Simulation summary

DFT (LDA) gives a two-dimensional crystal of WMo2SnTe8 (Pm, #6) (N = 2 layers) an average DOS within approximately ±0.2 eV of the Fermi level of 0.480 states/eV per atom.